At the SevenNet-l3i5+D3(BJ) (machine-learned potential) level, substitutional As on the S site in 1T-SnSSe (substitution level 1/9) shows a substitution energy of 1.28 eV.

At the r²SCAN+D3(BJ) level, the (100) surface of Ga2InPAs2 (space group I-4m2) (8.1 Å film) (remark: doubtful: it includes the strain energy of another functional's geometry) shows a surface energy of 0.81 J/m².

As measured, SiO2 (amorphous) has an electron affinity of 0.9 eV (298 K). At the DFT (PBEsol) level, the (0001) face of quartz (silicon dioxide) (space group P3$_{2}$21, trigonal) (7.3 Å thick) shows an electron affinity of 4.87 eV.

At the DFT (PBE) level, Nb$_{3}$TaO$_{10}$ (space group Pm, monoclinic) shows a bulk modulus of 21 GPa.

According to RPBE, the (11$\bar{2}$0) face of Si$_{2}$CGe (space group P3m1, trigonal) (5.2 Å thick) (remark: doubtful: it includes the strain energy of another functional's geometry) has a surface energy of 0.48 J/m².

According to DFT (PBE), the (10$\bar{1}$0) face of NiAs-type chromium antimonide (7.0 Å thick) has a mean distance to the nearest neighbour of 2.715 Å, a distance between the film's outermost nuclei of 5.750 Å and a shortest distance between two atoms of 2.710 Å.

According to PET-OMat-S (machine-learned potential), a neutral Ir vacancy in L12 TaIr3 (space group Pm-3m) (32-atom cell, Ir-rich) has a formation energy of 3.13 eV.

At the PET-OMAD-S (machine-learned potential) level, AuGa2 (space group Fm-3m) shows a formation energy of -0.24 eV per atom.